First-principles data

With r2SCAN with half a core hole, we obtain for an O atom (neighbours Ga at 1.84 Å (which has 4 O), Ga at 1.88 Å (4 O), Zn at 1.95 Å (4 O)) in amorphous Ga-Zn oxide (Ga:Zn = 1:2) (defect-free, quenched sample 4, 1 eV broadening, energy scale calibrated to ZnO's measured peak) (remark: not checked against measurements; a learned potential made the glass) a peak cross-section of the O K-edge absorption (the only peak) of 1.41 Mb.
Calculations on an O atom (neighbours Ga at 1.85 Å (which has 5 O), Ga at 1.91 Å (6 O), In at 2.07 Å (6 O)) in amorphous In-Ga-O with In:Ga = 1:2 (defect-free, quenched sample 1, 1 eV broadening, energy scale calibrated to ZnO's measured peak) with r2SCAN with half a core hole (remark: not checked against measurements; a learned potential made the glass) yield a peak cross-section of the O K-edge absorption (1st of 3 peaks) of 0.83 Mb, a peak cross-section of the O K-edge absorption (2nd of 3 peaks) of 1.04 Mb and a peak cross-section of the O K-edge absorption (3rd of 3 peaks) of 0.50 Mb.
Calculations on an O atom (neighbours Ga at 1.82 Å (which has 5 O), Zn at 1.95 Å (5 O), In at 2.21 Å (6 O)) in amorphous In-Ga-Zn oxide (In:Ga:Zn = 3:1:1) (defect-free, quenched sample 7, 1 eV broadening, energy scale calibrated to ZnO's measured peak) with LAK with a full core hole on r2SCAN geometries (remark: not checked against measurements; a learned potential made the glass) yield a peak cross-section of the O K-edge absorption (1st of 3 peaks) of 1.15 Mb, a peak cross-section of the O K-edge absorption (2nd of 3 peaks) of 0.60 Mb and a peak cross-section of the O K-edge absorption (3rd of 3 peaks) of 0.65 Mb.
Calculations on an O atom (neighbours In at 2.16 Å (which has 6 O), In at 2.16 Å (6 O), In at 2.18 Å (6 O)) in amorphous In-Zn-O with In:Zn = 5:1 (defect-free, quenched sample 5, 1 eV broadening, energy scale calibrated to ZnO's measured peak) with r2SCAN with a full core hole (remark: not checked against measurements; a learned potential made the glass) yield a peak cross-section of the O K-edge absorption (1st of 2 peaks) of 0.95 Mb and a peak cross-section of the O K-edge absorption (2nd of 2 peaks) of 0.73 Mb.
With r2SCAN with a full core hole, we obtain for an O atom (neighbours In at 2.07 Å (which has 5 O), In at 2.21 Å (6 O), In at 2.26 Å (6 O), In at 2.51 Å (5 O); 2.67 Å from the defect) at an O vacancy (charge 0; the missing O was bonded to 4 In; nearest metals In at 1.4 Å, In at 2.0 Å, In at 2.4 Å, In at 2.5 Å and Zn at 3.3 Å) in amorphous In-Zn-O with In:Zn = 1:1 (1 eV broadening, energy scale calibrated to ZnO's measured peak) (remark: not checked against measurements; a learned potential made the glass) a peak cross-section of the O K-edge absorption (1st of 4 peaks) of 0.81 Mb, a peak cross-section of the O K-edge absorption (2nd of 4 peaks) of 0.77 Mb, a peak cross-section of the O K-edge absorption (3rd of 4 peaks) of 0.79 Mb and a peak cross-section of the O K-edge absorption (4th of 4 peaks) of 0.39 Mb.
Calculations on an O atom (neighbours Ga at 1.85 Å (which has 4 O), Ga at 1.87 Å (4 O), Ga at 1.95 Å (5 O); 3.12 Å from the defect) at an O vacancy (charge 0; the missing O was bonded to 3 Ga; nearest metals Ga at 1.6 Å, Ga at 1.7 Å, Ga at 1.8 Å, Ga at 3.2 Å and Ga at 3.4 Å) in amorphous Ga2O3 (1 eV broadening, energy scale calibrated to ZnO's measured peak) with LAK with a full core hole on r2SCAN geometries (remark: not checked against measurements; a learned potential made the glass) yield a peak cross-section of the O K-edge absorption (1st of 3 peaks) of 0.98 Mb, a peak cross-section of the O K-edge absorption (2nd of 3 peaks) of 0.96 Mb and a peak cross-section of the O K-edge absorption (3rd of 3 peaks) of 0.43 Mb.
Calculations on an O atom (of a hydroxyl; neighbours Zn at 1.99 Å (which has 4 O), Zn at 2.04 Å (4 O), Zn at 2.10 Å (5 O); H at 0.966 Å; 0.97 Å from the defect) at interstitial H (charge +1; as a hydroxyl; nearest metals Zn at 2.3 Å, Zn at 2.4 Å, Zn at 2.4 Å, Zn at 2.5 Å and Zn at 2.9 Å) in amorphous In-Zn-O with In:Zn = 1:5 (1 eV broadening, energy scale calibrated to ZnO's measured peak) with r2SCAN with half a core hole (remark: not checked against measurements; a learned potential made the glass; includes a lasting rearrangement of the glass) yield a peak cross-section of the O K-edge absorption (1st of 5 peaks) of 1.03 Mb, a peak cross-section of the O K-edge absorption (2nd of 5 peaks) of 1.01 Mb, a peak cross-section of the O K-edge absorption (3rd of 5 peaks) of 1.15 Mb, a peak cross-section of the O K-edge absorption (4th of 5 peaks) of 0.84 Mb and a peak cross-section of the O K-edge absorption (5th of 5 peaks) of 0.59 Mb.
Calculations on an O atom (neighbours Ga at 1.82 Å (which has 4 O), Ga at 1.84 Å (4 O), Ga at 1.99 Å (5 O)) in amorphous Ga-Zn-O with Ga:Zn = 2:1 (defect-free, quenched sample 3, 1 eV broadening, energy scale calibrated to ZnO's measured peak) with LAK with a full core hole on r2SCAN geometries (remark: not checked against measurements; a learned potential made the glass) yield a peak cross-section of the O K-edge absorption (1st of 3 peaks) of 1.19 Mb, a peak cross-section of the O K-edge absorption (2nd of 3 peaks) of 1.01 Mb and a peak cross-section of the O K-edge absorption (3rd of 3 peaks) of 0.56 Mb.
Calculations on an O atom (of a hydroxyl; neighbours Ga at 1.86 Å (which has 4 O), Ga at 1.96 Å (5 O); H at 0.982 Å; 0.98 Å from the defect) at interstitial H (charge +1; as a hydroxyl; nearest metals Ga at 2.3 Å, Ga at 2.4 Å, Ga at 2.5 Å, Ga at 2.8 Å and Ga at 3.4 Å) in amorphous In-Ga-O with In:Ga = 1:5 (1 eV broadening, energy scale calibrated to ZnO's measured peak) with LAK with a full core hole on r2SCAN geometries (remark: not checked against measurements; a learned potential made the glass; includes a lasting rearrangement of the glass) yield a peak cross-section of the O K-edge absorption (the only peak) of 1.36 Mb.
With LAK with a full core hole on r2SCAN geometries, we obtain for an O atom (neighbours Ga at 1.89 Å (which has 4 O), Ga at 1.92 Å (5 O), Ga at 2.05 Å (5 O), Ga at 2.07 Å (6 O)) in low-density a-InGaZnO4 model with ρ = 5.53 g·cm⁻³ (defect-free, quenched sample 7, 1 eV broadening, energy scale calibrated to ZnO's measured peak) (remark: not checked against measurements; a learned potential made the glass) a peak cross-section of the O K-edge absorption (1st of 2 peaks) of 1.49 Mb and a peak cross-section of the O K-edge absorption (2nd of 2 peaks) of 0.80 Mb.
Calculations on the mean spectrum of 8 random O atoms in amorphous In-Ga-O with In:Ga = 1:1 (defect-free, quenched sample 5, 1 eV broadening, energy scale calibrated to ZnO's measured peak) with LAK with a full core hole on r2SCAN geometries (remark: not checked against measurements; a learned potential made the glass) yield a peak cross-section of the O K-edge absorption (1st of 2 peaks) of 0.86 Mb and a peak cross-section of the O K-edge absorption (2nd of 2 peaks) of 0.72 Mb.
With r2SCAN with a full core hole, we obtain for an O atom (neighbours Ga at 1.82 Å (which has 4 O), In at 2.12 Å (6 O), In at 2.19 Å (5 O)) in a-In–Ga–Zn–O with cation ratio In:Ga:Zn = 1:2:1 (defect-free, quenched sample 8, 1 eV broadening, energy scale calibrated to ZnO's measured peak) (remark: not checked against measurements; a learned potential made the glass) a peak cross-section of the O K-edge absorption (1st of 2 peaks) of 0.96 Mb and a peak cross-section of the O K-edge absorption (2nd of 2 peaks) of 0.94 Mb.
Calculations on an O atom (neighbours Ga at 1.84 Å (which has 4 O), In at 2.05 Å (5 O), Zn at 2.06 Å (5 O)) in amorphous In-Ga-Zn oxide (In:Ga:Zn = 1:4:1) (defect-free, quenched sample 6, rearranged to a lower form, 1 eV broadening, energy scale calibrated to ZnO's measured peak) with r2SCAN with half a core hole (remark: not checked against measurements; a learned potential made the glass) yield a peak cross-section of the O K-edge absorption (1st of 4 peaks) of 1.02 Mb, a peak cross-section of the O K-edge absorption (2nd of 4 peaks) of 0.76 Mb, a peak cross-section of the O K-edge absorption (3rd of 4 peaks) of 0.56 Mb and a peak cross-section of the O K-edge absorption (4th of 4 peaks) of 0.64 Mb.
Calculations on an O atom (neighbours Zn at 1.92 Å (which has 4 O), In at 2.06 Å (5 O), In at 2.14 Å (6 O)) in a-In–Ga–Zn–O with cation ratio In:Ga:Zn = 10:1:1 (defect-free, quenched sample 3, rearranged to a lower form, 1 eV broadening, energy scale calibrated to ZnO's measured peak) with LAK with a full core hole on r2SCAN geometries (remark: not checked against measurements; a learned potential made the glass) yield a peak cross-section of the O K-edge absorption (1st of 4 peaks) of 0.81 Mb, a peak cross-section of the O K-edge absorption (2nd of 4 peaks) of 0.80 Mb, a peak cross-section of the O K-edge absorption (3rd of 4 peaks) of 0.80 Mb and a peak cross-section of the O K-edge absorption (4th of 4 peaks) of 0.40 Mb.
Calculations on an O atom (of a hydroxyl; neighbours Ga at 1.92 Å (which has 4 O), Ga at 2.17 Å (5 O), In at 2.37 Å (6 O); H at 0.994 Å; 0.99 Å from the defect) at interstitial H (charge +1; as a hydroxyl; nearest metals Ga at 2.2 Å, Ga at 2.5 Å, In at 2.7 Å, In at 2.8 Å and Ga at 2.8 Å) in amorphous In-Ga-O with In:Ga = 2:1 (1 eV broadening, energy scale calibrated to ZnO's measured peak) with r2SCAN with half a core hole (remark: not checked against measurements; a learned potential made the glass) yield a peak cross-section of the O K-edge absorption (the only peak) of 1.79 Mb.
With LAK with a full core hole on r2SCAN geometries, we obtain for an O atom (neighbours Ga at 1.85 Å (which has 4 O), Ga at 1.87 Å (4 O), Zn at 1.90 Å (4 O)) in amorphous In-Ga-Zn oxide (In:Ga:Zn = 1:1:2) (defect-free, quenched sample 7, 1 eV broadening, energy scale calibrated to ZnO's measured peak) (remark: not checked against measurements; a learned potential made the glass) a peak cross-section of the O K-edge absorption (1st of 3 peaks) of 1.18 Mb, a peak cross-section of the O K-edge absorption (2nd of 3 peaks) of 0.49 Mb and a peak cross-section of the O K-edge absorption (3rd of 3 peaks) of 0.33 Mb.
Calculations on an O atom (neighbours Ga at 1.84 Å (which has 4 O), Ga at 1.95 Å (4 O), Ga at 2.09 Å (4 O); 1.99 Å from the defect) at an O vacancy (charge +2; the missing O was bonded to 3 Ga; nearest metals Ga at 1.7 Å, Ga at 2.4 Å, Ga at 2.7 Å, Ga at 2.9 Å and Ga at 3.2 Å) in amorphous Ga-Zn-O with Ga:Zn = 5:1 (1 eV broadening, energy scale calibrated to ZnO's measured peak) with r2SCAN with half a core hole (remark: not checked against measurements; a learned potential made the glass) yield a peak cross-section of the O K-edge absorption (1st of 3 peaks) of 1.34 Mb, a peak cross-section of the O K-edge absorption (2nd of 3 peaks) of 0.87 Mb and a peak cross-section of the O K-edge absorption (3rd of 3 peaks) of 0.82 Mb.
Calculations on an O atom (neighbours Ga at 1.82 Å (which has 4 O), Zn at 1.99 Å (4 O), Zn at 2.07 Å (4 O), Zn at 2.10 Å (4 O)) in amorphous Ga-Zn oxide (Ga:Zn = 1:5) (defect-free, quenched sample 5, 1 eV broadening, energy scale calibrated to ZnO's measured peak) with r2SCAN with half a core hole (remark: not checked against measurements; a learned potential made the glass) yield a peak cross-section of the O K-edge absorption (1st of 3 peaks) of 1.44 Mb, a peak cross-section of the O K-edge absorption (2nd of 3 peaks) of 1.08 Mb and a peak cross-section of the O K-edge absorption (3rd of 3 peaks) of 0.55 Mb.
Calculations on an O atom (neighbours In at 2.04 Å (which has 5 O), In at 2.10 Å (5 O), In at 2.10 Å (5 O); 3.03 Å from the defect) at an O vacancy (charge +2; the missing O was bonded to 4 In and 1 Zn; nearest metals Zn at 2.3 Å, In at 2.4 Å, In at 2.4 Å, In at 2.5 Å and In at 2.8 Å) in amorphous In-Zn-O with In:Zn = 2:1 (1 eV broadening, energy scale calibrated to ZnO's measured peak) with r2SCAN with half a core hole (remark: not checked against measurements; a learned potential made the glass; includes a lasting rearrangement of the glass) yield a peak cross-section of the O K-edge absorption (1st of 3 peaks) of 1.18 Mb, a peak cross-section of the O K-edge absorption (2nd of 3 peaks) of 0.70 Mb and a peak cross-section of the O K-edge absorption (3rd of 3 peaks) of 0.95 Mb.
With r2SCAN with half a core hole, we obtain for an O atom (neighbours Ga at 1.90 Å (which has 4 O), Zn at 2.02 Å (4 O), In at 2.10 Å (5 O), Zn at 2.41 Å (5 O); 2.47 Å from the defect) at an O vacancy (charge 0; the missing O was bonded to 1 In, 1 Ga and 2 Zn; nearest metals Zn at 1.6 Å, Zn at 1.7 Å, In at 2.2 Å, Ga at 2.4 Å and Zn at 2.8 Å) in amorphous In-Ga-Zn oxide (In:Ga:Zn = 1:3:6) (1 eV broadening, energy scale calibrated to ZnO's measured peak) (remark: not checked against measurements; a learned potential made the glass) a peak cross-section of the O K-edge absorption (1st of 2 peaks) of 0.94 Mb and a peak cross-section of the O K-edge absorption (2nd of 2 peaks) of 0.90 Mb.
With LAK with a full core hole on r2SCAN geometries, we obtain for an O atom (neighbours Ga at 1.93 Å (which has 5 O), Zn at 2.00 Å (5 O), Zn at 2.01 Å (4 O), Zn at 2.06 Å (4 O)) in amorphous Ga-Zn-O with Ga:Zn = 1:1 (defect-free, quenched sample 2, 1 eV broadening, energy scale calibrated to ZnO's measured peak) (remark: not checked against measurements; a learned potential made the glass) a peak cross-section of the O K-edge absorption (1st of 3 peaks) of 0.91 Mb, a peak cross-section of the O K-edge absorption (2nd of 3 peaks) of 1.01 Mb and a peak cross-section of the O K-edge absorption (3rd of 3 peaks) of 0.50 Mb.
With r2SCAN with half a core hole, we obtain for an O atom (neighbours Ga at 1.88 Å (which has 5 O), Ga at 2.01 Å (5 O), Ga at 2.03 Å (5 O), Zn at 2.18 Å (5 O)) in a-In–Ga–Zn–O with cation ratio In:Ga:Zn = 1:3:2 (defect-free, quenched sample 7, 1 eV broadening, energy scale calibrated to ZnO's measured peak) (remark: not checked against measurements; a learned potential made the glass) a peak cross-section of the O K-edge absorption (1st of 2 peaks) of 1.41 Mb and a peak cross-section of the O K-edge absorption (2nd of 2 peaks) of 1.04 Mb.
Calculations on an O atom (neighbours Ga at 1.91 Å (which has 4 O), Zn at 1.96 Å (4 O), Zn at 2.04 Å (4 O), Zn at 2.07 Å (4 O); 2.21 Å from the defect) at an O vacancy (charge +2; the missing O was bonded to 2 Ga and 2 Zn; nearest metals Ga at 2.1 Å, Zn at 2.2 Å, Zn at 2.4 Å, Ga at 2.4 Å and Zn at 3.2 Å) in a-In–Ga–Zn–O with cation ratio In:Ga:Zn = 2:1:3 (1 eV broadening, energy scale calibrated to ZnO's measured peak) with r2SCAN with half a core hole (remark: not checked against measurements; a learned potential made the glass) yield a peak cross-section of the O K-edge absorption (1st of 4 peaks) of 1.11 Mb, a peak cross-section of the O K-edge absorption (2nd of 4 peaks) of 0.78 Mb, a peak cross-section of the O K-edge absorption (3rd of 4 peaks) of 0.70 Mb and a peak cross-section of the O K-edge absorption (4th of 4 peaks) of 0.68 Mb.
With LAK with a full core hole on r2SCAN geometries, we obtain for an O atom (neighbours Zn at 1.96 Å (which has 4 O), In at 2.08 Å (5 O), In at 2.15 Å (6 O), Zn at 2.26 Å (4 O)) in amorphous In-Zn-O with In:Zn = 1:3 (defect-free, quenched sample 5, 1 eV broadening, energy scale calibrated to ZnO's measured peak) (remark: not checked against measurements; a learned potential made the glass) a peak cross-section of the O K-edge absorption (1st of 3 peaks) of 1.03 Mb, a peak cross-section of the O K-edge absorption (2nd of 3 peaks) of 0.69 Mb and a peak cross-section of the O K-edge absorption (3rd of 3 peaks) of 0.59 Mb.
Calculations on an O atom (neighbours Zn at 1.90 Å (which has 4 O), In at 2.05 Å (5 O), In at 2.08 Å (6 O)) in a-In–Ga–Zn–O with cation ratio In:Ga:Zn = 3:1:2 (defect-free, quenched sample 7, 1 eV broadening, energy scale calibrated to ZnO's measured peak) with r2SCAN with half a core hole (remark: not checked against measurements; a learned potential made the glass) yield a peak cross-section of the O K-edge absorption (1st of 2 peaks) of 0.95 Mb and a peak cross-section of the O K-edge absorption (2nd of 2 peaks) of 0.49 Mb.
With LAK with a full core hole on r2SCAN geometries, we obtain for an O atom (neighbours Zn at 1.97 Å (which has 4 O), Zn at 1.99 Å (4 O), In at 2.11 Å (5 O), In at 2.23 Å (6 O)) in amorphous In-Zn-O with In:Zn = 1:2 (defect-free, quenched sample 6, 1 eV broadening, energy scale calibrated to ZnO's measured peak) (remark: not checked against measurements; a learned potential made the glass) a peak cross-section of the O K-edge absorption (1st of 4 peaks) of 0.90 Mb, a peak cross-section of the O K-edge absorption (2nd of 4 peaks) of 0.94 Mb, a peak cross-section of the O K-edge absorption (3rd of 4 peaks) of 0.73 Mb and a peak cross-section of the O K-edge absorption (4th of 4 peaks) of 0.45 Mb.
Calculations on the mean spectrum of 56 random O atoms in a-In–Ga–Zn–O with cation ratio In:Ga:Zn = 5:1:6 (defect-free, 1 eV broadening, energy scale calibrated to ZnO's measured peak) with r2SCAN with half a core hole (remark: not checked against measurements; a learned potential made the glass) yield a peak cross-section of the O K-edge absorption (1st of 2 peaks) of 0.92 Mb and a peak cross-section of the O K-edge absorption (2nd of 2 peaks) of 0.90 Mb.
With LAK with a full core hole on r2SCAN geometries, we obtain for an O atom (neighbours Ga at 1.84 Å (which has 4 O), Ga at 1.84 Å (5 O), In at 2.21 Å (6 O)) in a-In–Ga–Zn–O with cation ratio In:Ga:Zn = 2:3:1 (defect-free, quenched sample 2, 1 eV broadening, energy scale calibrated to ZnO's measured peak) (remark: not checked against measurements; a learned potential made the glass) a peak cross-section of the O K-edge absorption (1st of 3 peaks) of 1.20 Mb, a peak cross-section of the O K-edge absorption (2nd of 3 peaks) of 0.80 Mb and a peak cross-section of the O K-edge absorption (3rd of 3 peaks) of 0.78 Mb.
Calculations on an O atom (neighbours In at 2.11 Å (which has 5 O), In at 2.19 Å (6 O), In at 2.31 Å (6 O), In at 2.34 Å (6 O), In at 2.62 Å (6 O); 2.44 Å from the defect) at an O vacancy (charge +2; the missing O was bonded to 3 In; nearest metals In at 2.2 Å, In at 2.3 Å, In at 2.4 Å, In at 3.1 Å and In at 3.2 Å) in amorphous In2O3 (1 eV broadening, energy scale calibrated to ZnO's measured peak) with LAK with a full core hole on r2SCAN geometries (remark: not checked against measurements; a learned potential made the glass) yield a peak cross-section of the O K-edge absorption (1st of 2 peaks) of 1.09 Mb and a peak cross-section of the O K-edge absorption (2nd of 2 peaks) of 0.84 Mb.
Calculations on an O atom (of a hydroxyl; neighbours In at 2.10 Å (which has 5 O), In at 2.20 Å (6 O); H at 1.008 Å; 1.01 Å from the defect) at interstitial H (charge +1; as a hydroxyl; nearest metals Zn at 2.5 Å, In at 2.6 Å, In at 2.7 Å, Zn at 2.9 Å and In at 3.1 Å) in a-In–Ga–Zn–O with cation ratio In:Ga:Zn = 2:1:2 (1 eV broadening, energy scale calibrated to ZnO's measured peak) with LAK with a full core hole on r2SCAN geometries (remark: not checked against measurements; a learned potential made the glass) yield a peak cross-section of the O K-edge absorption (1st of 2 peaks) of 0.74 Mb and a peak cross-section of the O K-edge absorption (2nd of 2 peaks) of 1.11 Mb.